At the DFT-r2SCAN level, GaN (space group P63mc) (wurtzite structure, in hydrostatic tension) (remark: not checked against measurements) shows a ratio of the ideal strength to the triaxial modulus 3B of 0.053.